Relaxed structures from a DFT study of these cases:
- a 2-atom Mg cluster on α-cristobalite SiO2(101) with 2.4 OSiMe3 and 2.4 OH per nm²
- a single Mg adatom on α-cristobalite SiO2(101) with 2.4 OSiMe3 and 2.4 OH per nm²
- a 3-atom Mg cluster on α-cristobalite SiO2(101) with 2.4 OSiMe3 and 2.4 OH per nm²
- a 4-atom Mg cluster on α-cristobalite SiO2(101) with 2.4 OSiMe3 and 2.4 OH per nm²
- a 5-atom Mg cluster on α-cristobalite SiO2(101) with 2.4 OSiMe3 and 2.4 OH per nm²
- a 6-atom Mg cluster on α-cristobalite SiO2(101) with 2.4 OSiMe3 and 2.4 OH per nm²

They can include metastable forms and reference structures, such as a clean host or a free molecule. Learned potentials proposed many of the starting structures, and made any amorphous part.

A slab (C12H48Mg2O64Si36), relaxed in PBEsol with the first 40 atoms held:
162
Lattice="12.8567 0 0 -2.0524 12.6918 0 0 0 30.6" pbc="T T F"
H 7.08 2.814 2
H 3.353 5.987 2
H -0.375 9.16 2
H 8.755 12.333 2
H 1.73 0.184 2.474
H 10.859 3.357 2.474
H 7.132 6.53 2.474
H 3.405 9.703 2.474
O 5.86 1.102 3.332
O 2.133 4.275 3.332
O 11.262 7.448 3.332
O 7.535 10.621 3.332
Si 6.589 2.542 3.355
Si 2.862 5.715 3.355
Si -0.866 8.888 3.355
Si 8.264 12.061 3.355
Si 2.254 0.294 3.843
O 9.266 0.518 3.774
Si 11.383 3.467 3.843
O 5.539 3.691 3.774
Si 7.656 6.64 3.843
O 1.812 6.864 3.774
Si 3.929 9.813 3.843
O 10.942 10.037 3.774
O 0 2.816 3.898
O 9.129 5.989 3.898
O 5.402 9.162 3.898
O 1.675 12.335 3.898
Si 5.232 0.017 4.345
O 2.383 1.84 4.29
Si 1.505 3.19 4.345
O 11.512 5.013 4.29
Si 10.634 6.363 4.345
O 7.785 8.186 4.29
Si 6.907 9.536 4.345
O 4.058 11.358 4.29
O 7.806 2.577 4.414
O 4.078 5.75 4.414
O 0.351 8.923 4.414
O 9.48 12.096 4.414
Si 9.106 1.72 4.848
Si 1.65 8.068 4.849
O 10.417 2.672 4.883
Si 5.379 4.891 4.859
O 6.688 5.846 4.882
O 2.963 9.017 4.882
Si 10.781 11.234 4.864
O -0.769 12.193 4.882
O 10.675 6.993 5.844
O 5.279 0.631 5.851
O 1.518 3.798 5.863
O 6.95 10.151 5.856
O 8.879 1.119 6.332
O 1.414 7.484 6.339
O 5.18 4.297 6.355
O 10.59 10.638 6.363
O 0.523 1.871 7.337
O 9.661 5.041 7.263
O 5.919 8.201 7.266
O 2.152 11.391 7.266
Si 4.87 0.176 7.354
Si 1.152 3.365 7.387
Si 10.286 6.536 7.35
Si 6.542 9.694 7.36
O 3.656 6.925 7.623
O 11.115 0.569 7.656
O 7.397 3.775 7.731
Si 9.609 1.15 7.776
Si 5.879 4.327 7.821
Si 2.158 7.516 7.777
O -0.086 10.087 7.797
Si -1.6 10.655 7.846
O 3.761 1.192 7.959
O 9.165 7.531 7.967
O 5.421 10.692 7.98
O 0.046 4.353 8.053
O 6.157 0.225 8.336
Si 12.563 0.873 8.321
O 2.463 3.434 8.336
Si 8.891 4.056 8.303
O 11.588 6.603 8.308
Si 5.107 7.226 8.282
Si 1.414 10.411 8.336
O 9.699 2.653 8.383
O 5.92 5.832 8.439
O 2.241 9.014 8.402
O 7.812 9.746 8.361
O -1.536 12.166 8.452
O 8.768 0.212 8.784
O 5.046 3.371 8.825
O 1.337 6.571 8.793
O 10.384 9.729 8.848
Si 3.673 2.511 8.904
Si -0.044 5.731 8.918
Si 9.029 8.836 8.93
Si 5.348 12.036 8.896
O 12.453 1.448 9.847
O 8.911 4.634 9.821
O 4.992 7.85 9.781
O 1.451 11.02 9.845
H 4.619 8.745 9.862
H 12.075 2.337 9.968
H 8.456 5.473 10.005
H 1.076 11.907 9.994
O 3.414 2.038 10.424
O 8.761 8.362 10.44
O 5.16 11.645 10.449
O -0.266 5.427 10.49
H 0.052 8.555 10.479
H 7.743 2.092 10.871
H 11.213 8.229 10.924
H 6.018 1.697 11.082
H 4.047 4.976 11.349
C -0.605 8.177 11.28
H 9.909 0.153 11.46
C 7.014 1.609 11.542
H 1.011 3.742 11.512
H 2.355 6.873 11.483
H 7.064 5.922 11.586
H 6.408 9.842 11.556
Si -0.076 6.473 11.803
Mg -1.587 11.961 11.811
H 5.379 3.922 11.888
Si 5.431 12.524 11.86
Si 3.242 2.689 11.963
Si 8.164 8.117 11.98
H 5.702 8.279 12.013
C 4.33 4.2 12.078
H 8.761 5.655 12.107
H -0.499 8.88 12.13
H 0.871 2.093 12.181
C 1.438 3.041 12.245
C 7.873 6.292 12.24
C 6.53 8.973 12.218
C 1.708 6.587 12.327
C 7.246 12.481 12.303
H 7.012 2.182 12.484
H 7.6 11.476 12.576
H 2.093 5.655 12.762
H 3.328 11.648 12.845
H 10.678 5.747 12.931
H 3.225 0.455 13.042
H 9.631 9.825 13.042
H 4.275 4.651 13.083
H 1.79 7.379 13.092
H 9.487 0.456 13.161
H 4.845 1.2 13.18
C 3.766 1.406 13.204
C 11.749 5.764 13.181
H 10.347 8.202 13.203
C 9.398 8.758 13.219
C 4.38 11.711 13.164
H 1.283 3.452 13.257
H 7.52 6.149 13.275
H 6.446 9.319 13.261
H 12.06 4.73 13.404
H 4.733 10.686 13.354
H -0.981 6.361 14.1
H 4.416 12.265 14.115
H 3.509 1.756 14.219
H 8.971 8.672 14.232
Mg -0.068 10.563 14.544

A slab (C12H48Mg2O64Si36), relaxed in rev-vdW-DF2 with the first 40 atoms held:
162
Lattice="12.8567 0 0 -2.0524 12.6918 0 0 0 30.6" pbc="T T F"
H 7.08 2.814 2
H 3.353 5.987 2
H -0.375 9.16 2
H 8.755 12.333 2
H 1.73 0.184 2.474
H 10.859 3.357 2.474
H 7.132 6.53 2.474
H 3.405 9.703 2.474
O 5.86 1.102 3.332
O 2.133 4.275 3.332
O 11.262 7.448 3.332
O 7.535 10.621 3.332
Si 6.589 2.542 3.355
Si 2.862 5.715 3.355
Si -0.866 8.888 3.355
Si 8.264 12.061 3.355
Si 2.254 0.294 3.843
O 9.266 0.518 3.774
Si 11.383 3.467 3.843
O 5.539 3.691 3.774
Si 7.656 6.64 3.843
O 1.812 6.864 3.774
Si 3.929 9.813 3.843
O 10.942 10.037 3.774
O 0 2.816 3.898
O 9.129 5.989 3.898
O 5.402 9.162 3.898
O 1.675 12.335 3.898
Si 5.232 0.017 4.345
O 2.383 1.84 4.29
Si 1.505 3.19 4.345
O 11.512 5.013 4.29
Si 10.634 6.363 4.345
O 7.785 8.186 4.29
Si 6.907 9.536 4.345
O 4.058 11.358 4.29
O 7.806 2.577 4.414
O 4.078 5.75 4.414
O 0.351 8.923 4.414
O 9.48 12.096 4.414
Si 9.104 1.718 4.853
O 10.418 2.671 4.893
Si 5.378 4.888 4.865
O 6.689 5.846 4.892
Si 1.649 8.065 4.857
O 2.965 9.016 4.893
Si 10.779 11.23 4.874
O -0.767 12.192 4.892
O 5.274 0.64 5.849
O 10.67 7.013 5.839
O 1.528 3.81 5.861
O 6.939 10.159 5.858
O 8.866 1.099 6.33
O 1.408 7.468 6.344
O 5.178 4.277 6.357
O 10.588 10.621 6.372
O 9.606 5.069 7.236
Si 4.827 0.2 7.347
O 0.486 1.883 7.312
Si 10.239 6.566 7.34
O 5.865 8.225 7.275
O 2.112 11.407 7.271
Si 1.116 3.381 7.377
Si 6.494 9.722 7.361
O 11.103 0.521 7.66
O 3.635 6.876 7.662
Si 9.607 1.138 7.771
O 7.388 3.725 7.763
Si 5.875 4.31 7.827
Si 2.142 7.499 7.791
O -0.102 10.05 7.841
O 3.704 1.228 7.911
O 9.111 7.575 7.931
Si -1.612 10.65 7.865
O -0.01 4.384 7.995
O 5.366 10.737 7.952
Si 12.554 0.869 8.314
O 9.739 2.659 8.34
Si 8.895 4.048 8.288
O 11.525 6.63 8.326
Si 5.098 7.209 8.292
Si 1.408 10.401 8.348
O 6.101 0.269 8.351
O 2.399 3.456 8.374
O 5.952 5.831 8.416
O 2.258 9.012 8.393
O 7.749 9.783 8.389
O -1.516 12.175 8.442
O 8.731 0.242 8.791
O 5.003 3.388 8.833
O 1.283 6.588 8.812
Si 3.626 2.521 8.898
Si -0.1 5.737 8.904
Si 8.974 8.86 8.932
O 10.336 9.753 8.87
Si 5.301 12.071 8.89
O 12.432 1.474 9.829
O 8.95 4.631 9.81
O 4.996 7.811 9.806
H 12.011 2.345 9.935
H 4.55 8.668 9.921
O 1.467 11.01 9.864
H 8.449 5.439 10.009
H 1.101 11.898 10.023
O 3.392 2.008 10.414
O 8.699 8.345 10.433
O 5.116 11.686 10.449
O -0.326 5.386 10.467
H -0.045 8.53 10.559
H 7.761 2.157 10.78
H 11.105 8.158 10.899
H 6.034 1.784 10.989
H 3.921 5.024 11.199
C -0.737 8.117 11.31
H 9.897 0.224 11.363
H 0.948 3.689 11.45
H 6.85 5.95 11.354
H 6.297 9.822 11.41
C 7.024 1.699 11.458
H 2.24 6.822 11.547
H 5.295 4.038 11.749
Si -0.196 6.402 11.812
Si 5.428 12.612 11.827
Si 3.206 2.728 11.927
Si 8.017 8.077 11.941
C 4.242 4.287 11.951
H 0.85 2.057 12.146
H 8.444 5.579 12.101
C 7.584 6.263 12.117
Mg -1.55 11.823 12.107
C 1.386 3.018 12.2
H 5.573 8.4 12.188
H -0.694 8.789 12.183
C 6.45 9.064 12.19
C 7.258 12.57 12.229
H 7.021 2.299 12.382
C 1.577 6.562 12.387
H 7.621 11.573 12.51
H 10.543 5.539 12.8
H 3.334 11.766 12.848
H 4.195 4.776 12.937
H 1.967 5.661 12.873
H 3.364 0.529 13.071
H 9.524 0.562 13.066
C 11.59 5.616 13.127
H 7.086 6.135 13.094
H 1.631 7.388 13.118
C 3.797 1.53 13.231
H 1.209 3.443 13.201
H 6.492 9.575 13.163
H 9.532 9.643 13.15
C 4.381 11.85 13.175
H 4.888 1.434 13.262
H 11.946 4.598 13.345
H 10.158 7.98 13.262
C 9.243 8.583 13.263
H 4.733 10.84 13.421
H 11.618 6.192 14.065
H 4.403 12.452 14.096
H 3.459 1.874 14.222
H 8.764 8.471 14.25
Mg 0.391 10.343 14.771

A slab (C12H48Mg3O64Si36), relaxed in r2SCAN+rVV10 with the first 40 atoms held:
163
Lattice="12.8567 0 0 -2.0524 12.6918 0 0 0 30.6" pbc="T T F"
H 7.08 2.814 2
H 3.353 5.987 2
H -0.375 9.16 2
H 8.755 12.333 2
H 1.73 0.184 2.474
H 10.859 3.357 2.474
H 7.132 6.53 2.474
H 3.405 9.703 2.474
O 5.86 1.102 3.332
O 2.133 4.275 3.332
O 11.262 7.448 3.332
O 7.535 10.621 3.332
Si 6.589 2.542 3.355
Si 2.862 5.715 3.355
Si -0.866 8.888 3.355
Si 8.264 12.061 3.355
Si 2.254 0.294 3.843
O 9.266 0.518 3.774
Si 11.383 3.467 3.843
O 5.539 3.691 3.774
Si 7.656 6.64 3.843
O 1.812 6.864 3.774
Si 3.929 9.813 3.843
O 10.942 10.037 3.774
O 0 2.816 3.898
O 9.129 5.989 3.898
O 5.402 9.162 3.898
O 1.675 12.335 3.898
Si 5.232 0.017 4.345
O 2.383 1.84 4.29
Si 1.505 3.19 4.345
O 11.512 5.013 4.29
Si 10.634 6.363 4.345
O 7.785 8.186 4.29
Si 6.907 9.536 4.345
O 4.058 11.358 4.29
O 7.806 2.577 4.414
O 4.078 5.75 4.414
O 0.351 8.923 4.414
O 9.48 12.096 4.414
Si 9.104 1.722 4.836
Si 5.376 4.891 4.848
Si 1.648 8.069 4.839
O 10.411 2.671 4.867
O 6.681 5.845 4.867
O 2.957 9.016 4.866
Si 10.778 11.235 4.854
O -0.774 12.191 4.866
O 5.282 0.636 5.836
O 1.52 3.803 5.85
O 10.677 7.001 5.827
O 6.941 10.15 5.847
O 8.882 1.123 6.313
O 5.18 4.296 6.336
O 1.426 7.486 6.323
O 10.588 10.64 6.345
O 9.617 5.07 7.229
O 2.132 11.409 7.244
Si 4.847 0.191 7.325
O 0.495 1.889 7.306
Si 10.254 6.554 7.317
O 5.888 8.227 7.268
Si 6.518 9.713 7.344
Si 1.127 3.374 7.36
O 11.1 0.581 7.65
O 7.378 3.772 7.728
O 3.639 6.938 7.652
Si 9.602 1.164 7.753
Si 5.865 4.326 7.801
Si 2.143 7.526 7.767
O -0.101 10.102 7.78
Si -1.611 10.67 7.825
O 3.74 1.22 7.89
O 9.142 7.571 7.893
O 5.407 10.726 7.939
O 0.024 4.379 7.99
O 6.122 0.239 8.311
Si 12.554 0.883 8.295
O 9.687 2.674 8.333
O 2.423 3.437 8.321
Si 8.875 4.068 8.264
O 11.544 6.609 8.28
Si 5.104 7.228 8.271
O 7.782 9.764 8.343
Si 1.397 10.423 8.302
O 5.913 5.835 8.391
O 2.215 9.028 8.371
O -1.548 12.182 8.404
O 8.735 0.243 8.743
O 5.006 3.386 8.789
O 1.292 6.591 8.758
O 10.359 9.748 8.808
Si 5.325 12.065 8.85
Si 3.643 2.517 8.851
Si -0.08 5.742 8.861
Si 9.011 8.856 8.873
O 12.45 1.481 9.799
O 8.904 4.67 9.769
O 5.024 7.83 9.776
O 1.431 11.054 9.797
H 12.064 2.354 9.917
H 8.451 5.5 9.941
H 4.647 8.708 9.896
H 1.074 11.938 9.929
O 3.389 2.004 10.352
O -0.31 5.425 10.421
O 8.75 8.331 10.362
H 0.083 8.535 10.44
O 5.144 11.683 10.4
H 7.669 2.131 10.697
H 11.242 8.257 10.832
H 5.975 1.716 10.966
C -0.599 8.177 11.216
H 9.888 0.258 11.312
H 3.95 4.938 11.26
H 6.44 9.89 11.339
C 6.975 1.663 11.4
H 0.953 3.652 11.402
H 2.309 6.765 11.42
H 6.936 6.039 11.505
Si -0.129 6.453 11.728
H 5.283 3.921 11.806
Si 5.434 12.601 11.768
Si 3.18 2.646 11.877
Si 8.142 8.158 11.893
C 4.237 4.177 11.99
H 0.819 2.018 12.054
C 1.369 2.959 12.134
H 8.573 5.674 12.091
H 5.703 8.469 12.073
H -0.504 8.865 12.061
C 6.571 9.129 12.109
C 7.734 6.364 12.182
C 7.254 12.617 12.175
H 6.985 2.269 12.31
C 1.654 6.521 12.261
H 7.64 11.647 12.489
H 2.007 5.597 12.715
H 10.615 5.691 12.762
H 3.372 11.727 12.788
H 3.273 0.402 12.908
H 9.715 9.802 12.858
H 9.491 0.635 12.986
H 4.174 4.63 12.983
H 1.764 7.326 12.999
H 4.802 1.253 13.147
C 3.721 1.377 13.12
H 1.193 3.368 13.133
C 11.659 5.742 13.073
H 10.302 8.164 13.145
C 9.407 8.782 13.107
H 6.577 9.628 13.08
C 4.412 11.817 13.109
H 7.336 6.26 13.197
H 11.982 4.727 13.314
H 4.771 10.811 13.333
H 11.712 6.338 13.988
H 4.432 12.394 14.036
H 3.394 1.677 14.119
H 8.97 8.802 14.109
Mg 4.322 7.397 15.116
Mg 1.724 9.281 15.35
Mg 1.569 6.155 16.208

A slab (C12H48Mg3O64Si36), relaxed in r2SCAN+rVV10 with the first 40 atoms held:
163
Lattice="12.8567 0 0 -2.0524 12.6918 0 0 0 30.6" pbc="T T F"
H 7.08 2.814 2
H 3.353 5.987 2
H -0.375 9.16 2
H 8.755 12.333 2
H 1.73 0.184 2.474
H 10.859 3.357 2.474
H 7.132 6.53 2.474
H 3.405 9.703 2.474
O 5.86 1.102 3.332
O 2.133 4.275 3.332
O 11.262 7.448 3.332
O 7.535 10.621 3.332
Si 6.589 2.542 3.355
Si 2.862 5.715 3.355
Si -0.866 8.888 3.355
Si 8.264 12.061 3.355
Si 2.254 0.294 3.843
O 9.266 0.518 3.774
Si 11.383 3.467 3.843
O 5.539 3.691 3.774
Si 7.656 6.64 3.843
O 1.812 6.864 3.774
Si 3.929 9.813 3.843
O 10.942 10.037 3.774
O 0 2.816 3.898
O 9.129 5.989 3.898
O 5.402 9.162 3.898
O 1.675 12.335 3.898
Si 5.232 0.017 4.345
O 2.383 1.84 4.29
Si 1.505 3.19 4.345
O 11.512 5.013 4.29
Si 10.634 6.363 4.345
O 7.785 8.186 4.29
Si 6.907 9.536 4.345
O 4.058 11.358 4.29
O 7.806 2.577 4.414
O 4.078 5.75 4.414
O 0.351 8.923 4.414
O 9.48 12.096 4.414
Si 9.103 1.722 4.837
Si 5.376 4.891 4.848
Si 1.648 8.069 4.839
O 10.41 2.671 4.867
O 6.681 5.845 4.867
O 2.957 9.016 4.867
Si 10.778 11.235 4.854
O -0.774 12.191 4.866
O 5.283 0.636 5.836
O 1.521 3.804 5.85
O 10.676 7.002 5.827
O 6.94 10.152 5.846
O 8.882 1.123 6.313
O 5.18 4.296 6.337
O 1.427 7.487 6.324
O 10.589 10.64 6.345
O 9.617 5.072 7.231
O 2.133 11.411 7.244
Si 4.849 0.192 7.325
O 0.496 1.89 7.308
Si 10.255 6.556 7.318
O 5.89 8.228 7.269
Si 6.52 9.715 7.344
Si 1.128 3.375 7.36
O 11.101 0.579 7.649
O 7.378 3.77 7.728
O 3.64 6.938 7.655
Si 9.603 1.163 7.753
Si 5.865 4.326 7.801
Si 2.143 7.527 7.768
O -0.101 10.101 7.782
Si -1.611 10.671 7.826
O 3.741 1.221 7.889
O 9.143 7.572 7.897
O 5.407 10.726 7.941
O 0.025 4.38 7.991
O 6.123 0.24 8.313
Si 12.554 0.883 8.294
O 9.691 2.673 8.332
O 2.424 3.439 8.322
Si 8.876 4.066 8.263
O 11.545 6.611 8.282
Si 5.105 7.228 8.271
O 7.784 9.766 8.342
Si 1.398 10.424 8.302
O 5.916 5.836 8.391
O 2.217 9.029 8.371
O -1.544 12.184 8.404
O 8.736 0.243 8.745
O 5.007 3.387 8.79
O 1.292 6.592 8.76
O 10.361 9.748 8.81
Si 3.644 2.517 8.851
Si -0.079 5.743 8.861
Si 9.012 8.858 8.875
Si 5.325 12.065 8.851
O 12.448 1.481 9.799
O 8.905 4.665 9.769
O 5.029 7.831 9.777
O 1.433 11.054 9.797
H 12.061 2.354 9.917
H 8.439 5.488 9.947
H 4.653 8.709 9.898
H 1.077 11.939 9.93
O 3.39 2.004 10.352
O -0.308 5.425 10.422
O 8.747 8.338 10.364
H 0.073 8.53 10.435
O 5.145 11.684 10.402
H 7.68 2.136 10.707
H 11.234 8.254 10.835
H 5.983 1.719 10.959
C -0.605 8.176 11.216
H 9.89 0.261 11.315
H 3.943 4.939 11.253
C 6.979 1.665 11.403
H 0.952 3.657 11.409
H 2.307 6.772 11.437
H 6.433 9.891 11.356
H 6.934 6.04 11.5
Si -0.134 6.453 11.73
H 5.279 3.928 11.802
Si 5.437 12.603 11.769
Si 3.179 2.648 11.876
Si 8.139 8.158 11.894
H 0.82 2.016 12.041
C 4.233 4.181 11.985
C 1.368 2.957 12.134
H 8.574 5.674 12.081
H 5.699 8.462 12.076
H -0.507 8.867 12.057
C 6.565 9.123 12.118
C 7.733 6.362 12.176
C 7.256 12.614 12.176
H 6.98 2.269 12.314
C 1.647 6.524 12.271
H 7.641 11.642 12.484
H 1.999 5.599 12.725
H 10.61 5.681 12.755
H 3.376 11.724 12.791
H 3.265 0.412 12.923
H 9.702 9.802 12.873
H 9.494 0.626 12.992
H 4.168 4.638 12.977
H 1.748 7.326 13.014
H 4.806 1.25 13.134
C 3.726 1.383 13.121
H 1.188 3.355 13.137
C 11.652 5.739 13.07
H 10.302 8.166 13.141
C 9.403 8.778 13.112
H 6.571 9.612 13.094
C 4.415 11.82 13.112
H 7.338 6.253 13.191
H 11.981 4.725 13.312
H 4.78 10.818 13.342
H 11.696 6.333 13.987
H 4.432 12.403 14.036
H 3.416 1.694 14.122
H 8.968 8.784 14.115
Mg 4.335 7.376 15.098
Mg 1.734 9.267 15.361
Mg 1.572 6.124 16.182

A slab (C12H48Mg3O64Si36), relaxed in r2SCAN+rVV10 with the first 40 atoms held:
163
Lattice="12.8567 0 0 -2.0524 12.6918 0 0 0 30.6" pbc="T T F"
H 7.08 2.814 2
H 3.353 5.987 2
H -0.375 9.16 2
H 8.755 12.333 2
H 1.73 0.184 2.474
H 10.859 3.357 2.474
H 7.132 6.53 2.474
H 3.405 9.703 2.474
O 5.86 1.102 3.332
O 2.133 4.275 3.332
O 11.262 7.448 3.332
O 7.535 10.621 3.332
Si 6.589 2.542 3.355
Si 2.862 5.715 3.355
Si -0.866 8.888 3.355
Si 8.264 12.061 3.355
Si 2.254 0.294 3.843
O 9.266 0.518 3.774
Si 11.383 3.467 3.843
O 5.539 3.691 3.774
Si 7.656 6.64 3.843
O 1.812 6.864 3.774
Si 3.929 9.813 3.843
O 10.942 10.037 3.774
O 0 2.816 3.898
O 9.129 5.989 3.898
O 5.402 9.162 3.898
O 1.675 12.335 3.898
Si 5.232 0.017 4.345
O 2.383 1.84 4.29
Si 1.505 3.19 4.345
O 11.512 5.013 4.29
Si 10.634 6.363 4.345
O 7.785 8.186 4.29
Si 6.907 9.536 4.345
O 4.058 11.358 4.29
O 7.806 2.577 4.414
O 4.078 5.75 4.414
O 0.351 8.923 4.414
O 9.48 12.096 4.414
Si 9.104 1.722 4.836
Si 5.377 4.892 4.847
Si 1.649 8.068 4.839
O 10.411 2.671 4.867
O 6.682 5.845 4.866
O 2.957 9.017 4.866
Si 10.779 11.235 4.853
O -0.775 12.192 4.867
O 5.265 0.641 5.835
O 1.526 3.804 5.848
O 10.664 7.004 5.829
O 6.936 10.156 5.843
O 8.889 1.116 6.31
O 5.186 4.293 6.333
O 1.434 7.473 6.32
O 10.601 10.633 6.343
O 9.631 5.068 7.235
O 2.137 11.408 7.249
Si 4.847 0.192 7.328
O 0.509 1.889 7.309
Si 10.262 6.554 7.327
O 5.896 8.224 7.26
Si 6.519 9.713 7.34
Si 1.14 3.377 7.359
O 11.113 0.576 7.649
O 3.655 6.92 7.648
Si 9.611 1.155 7.75
O 7.393 3.766 7.717
Si 5.881 4.323 7.792
Si 2.158 7.51 7.76
O -0.086 10.092 7.793
Si -1.597 10.658 7.822
O 3.744 1.211 7.92
O 9.156 7.561 7.936
O 5.409 10.719 7.947
O 0.034 4.375 7.988
O 6.14 0.248 8.289
Si 12.569 0.875 8.283
O 9.703 2.665 8.325
O 2.438 3.44 8.316
Si 8.888 4.059 8.262
O 11.565 6.608 8.272
Si 5.118 7.22 8.265
O 2.24 9.016 8.349
O 7.794 9.768 8.323
Si 1.418 10.408 8.306
O 5.936 5.832 8.383
O -1.532 12.175 8.396
O 8.749 0.231 8.74
O 5.025 3.382 8.779
O 1.308 6.583 8.758
O 10.364 9.751 8.811
Si 5.328 12.066 8.845
Si 3.657 2.525 8.86
Si -0.065 5.737 8.862
Si 9.01 8.866 8.888
O 12.481 1.445 9.807
O 8.916 4.646 9.771
O 5.047 7.822 9.77
O 1.483 11.007 9.811
H 4.645 8.687 9.901
H 12.102 2.317 9.959
H 8.403 5.434 9.971
H 1.094 11.867 10
O 3.406 2.056 10.377
O -0.296 5.401 10.416
O 8.723 8.403 10.391
H -0.089 8.493 10.412
O 5.124 11.703 10.395
H 7.645 2.137 10.626
H 11.089 8.134 10.827
H 5.945 1.763 10.924
H 3.908 5.066 11.077
C -0.745 8.111 11.199
H 9.828 0.345 11.335
C 6.948 1.702 11.349
H 6.851 6.071 11.28
H 6.36 9.886 11.337
H 0.976 3.735 11.389
H 2.222 6.902 11.506
H 5.292 4.115 11.62
Si -0.191 6.424 11.74
C 4.25 4.358 11.837
Si 5.381 12.641 11.756
Si 3.233 2.798 11.863
Si 8.053 8.143 11.886
Mg -1.647 12.007 11.869
H 8.419 5.649 12.022
C 7.583 6.349 12.046
H -0.674 8.82 12.03
H 0.89 2.133 12.125
C 1.423 3.089 12.144
C 6.513 9.158 12.133
H 6.982 2.333 12.241
H 5.632 8.515 12.169
C 7.196 12.657 12.181
C 1.565 6.603 12.326
H 7.594 11.678 12.448
H 10.555 5.578 12.709
H 4.219 4.872 12.801
H 1.972 5.701 12.778
H 3.291 11.82 12.76
H 3.379 0.642 13.044
H 9.431 0.636 13.025
C 11.591 5.648 13.044
H 7.08 6.213 13.008
H 1.251 3.534 13.127
H 1.598 7.399 13.077
H 6.574 9.701 13.077
H 9.582 9.671 13.092
C 4.332 11.879 13.086
H 4.906 1.514 13.197
C 3.825 1.633 13.181
H 10.202 8.018 13.158
C 9.294 8.617 13.19
H 11.936 4.634 13.259
H 4.664 10.864 13.305
H 11.611 6.214 13.978
H 4.362 12.452 14.015
H 3.511 1.998 14.163
H 8.841 8.491 14.178
Mg 0.102 10.783 14.364
Mg 12.552 0.056 14.925

A slab (C12H48Mg3O64Si36), relaxed in r2SCAN+rVV10 with the first 40 atoms held:
163
Lattice="12.8567 0 0 -2.0524 12.6918 0 0 0 30.6" pbc="T T F"
H 7.08 2.814 2
H 3.353 5.987 2
H -0.375 9.16 2
H 8.755 12.333 2
H 1.73 0.184 2.474
H 10.859 3.357 2.474
H 7.132 6.53 2.474
H 3.405 9.703 2.474
O 5.86 1.102 3.332
O 2.133 4.275 3.332
O 11.262 7.448 3.332
O 7.535 10.621 3.332
Si 6.589 2.542 3.355
Si 2.862 5.715 3.355
Si -0.866 8.888 3.355
Si 8.264 12.061 3.355
Si 2.254 0.294 3.843
O 9.266 0.518 3.774
Si 11.383 3.467 3.843
O 5.539 3.691 3.774
Si 7.656 6.64 3.843
O 1.812 6.864 3.774
Si 3.929 9.813 3.843
O 10.942 10.037 3.774
O 0 2.816 3.898
O 9.129 5.989 3.898
O 5.402 9.162 3.898
O 1.675 12.335 3.898
Si 5.232 0.017 4.345
O 2.383 1.84 4.29
Si 1.505 3.19 4.345
O 11.512 5.013 4.29
Si 10.634 6.363 4.345
O 7.785 8.186 4.29
Si 6.907 9.536 4.345
O 4.058 11.358 4.29
O 7.806 2.577 4.414
O 4.078 5.75 4.414
O 0.351 8.923 4.414
O 9.48 12.096 4.414
Si 9.104 1.722 4.835
Si 5.377 4.892 4.847
Si 1.649 8.068 4.84
O 10.411 2.671 4.867
O 6.681 5.846 4.866
O 2.957 9.016 4.866
Si 10.779 11.235 4.854
O -0.775 12.192 4.867
O 5.267 0.642 5.834
O 1.533 3.805 5.846
O 10.667 7.002 5.83
O 6.932 10.155 5.845
O 8.883 1.117 6.308
O 5.188 4.295 6.335
O 1.432 7.476 6.322
O 10.597 10.635 6.344
O 9.616 5.074 7.232
O 2.134 11.413 7.25
Si 4.844 0.197 7.325
O 0.501 1.891 7.299
Si 10.254 6.558 7.326
O 5.884 8.232 7.268
Si 6.513 9.719 7.343
Si 1.134 3.378 7.353
O 11.108 0.575 7.641
Si 9.609 1.159 7.745
O 7.386 3.768 7.738
O 3.644 6.925 7.661
Si 5.874 4.327 7.799
Si 2.147 7.516 7.768
O -0.092 10.098 7.794
Si -1.603 10.664 7.824
O 3.739 1.219 7.909
O 9.149 7.572 7.925
O 0.027 4.385 7.964
O 5.406 10.729 7.952
O 6.133 0.256 8.29
Si 12.561 0.881 8.278
O 9.706 2.671 8.316
O 2.423 3.439 8.323
Si 8.887 4.062 8.266
O 11.55 6.608 8.282
Si 5.108 7.227 8.273
O 7.787 9.773 8.329
Si 1.412 10.416 8.307
O 5.927 5.838 8.386
O 2.23 9.022 8.357
O -1.538 12.181 8.395
O 8.744 0.242 8.739
O 5.009 3.391 8.783
O 1.292 6.591 8.765
O 10.36 9.756 8.814
Si 5.324 12.078 8.848
Si 3.646 2.525 8.859
Si -0.075 5.734 8.857
Si 9.006 8.87 8.886
O 12.466 1.462 9.795
O 8.933 4.647 9.775
O 5.042 7.826 9.78
O 1.47 11.023 9.81
H 12.086 2.335 9.938
H 4.63 8.686 9.913
H 8.396 5.414 9.992
H 1.129 11.907 9.979
O 3.395 2.038 10.37
O -0.302 5.363 10.403
O 8.726 8.398 10.389
O 5.121 11.727 10.4
H -0.092 8.456 10.505
H 7.615 2.169 10.604
H 11.066 8.092 10.834
H 5.926 1.777 10.934
H 3.825 5.049 11.101
H 6.777 6.101 11.155
C -0.785 8.05 11.249
H 9.832 0.442 11.295
C 6.936 1.73 11.341
H 6.367 9.9 11.279
H 0.926 3.665 11.398
H 5.228 4.121 11.634
H 2.161 6.848 11.64
Si 5.4 12.678 11.749
Si -0.255 6.345 11.758
Si 3.197 2.76 11.863
C 4.181 4.341 11.854
Si 8.015 8.126 11.863
Mg -1.608 11.859 11.908
H 8.275 5.62 12.005
C 7.465 6.349 11.97
C 9.274 0.026 12.138
H 0.867 2.04 12.085
C 1.379 3.006 12.139
H -0.747 8.728 12.108
C 6.526 9.213 12.109
H 6.978 2.367 12.23
H 5.623 8.61 12.218
C 1.474 6.512 12.422
H 7.644 11.739 12.368
H 10.46 5.447 12.598
H 4.141 4.845 12.822
H 3.343 11.832 12.802
H 1.872 5.596 12.854
H 6.89 6.229 12.893
H 3.392 0.594 13.018
H 9.459 0.673 13.001
C 11.478 5.518 12.987
H 6.646 9.807 13.016
H 1.19 3.419 13.133
H 9.589 9.544 13.141
C 4.387 11.92 13.11
H 4.894 1.506 13.194
C 3.81 1.595 13.171
H 11.825 4.499 13.178
H 1.471 7.278 13.203
H 10.124 7.86 13.179
C 9.248 8.504 13.204
H 4.744 10.917 13.347
H 11.446 6.045 13.943
H 4.42 12.514 14.025
H 3.479 1.939 14.155
H 8.764 8.377 14.177
Mg 0.168 10.721 14.411
Mg 10.49 12.602 14.958
